DFT results

Ga4N2PAs [No. 8]
functional: MS-B86bl
N(E) within ~0.2 eV of EF: 0.096 states/eV per atom